## Br4Cl2Rb2Ti (C2/m, #12)
LAK results
remark: doubtful: it includes the strain energy of another functional's geometry
heat of formation: -1.96 eV per atom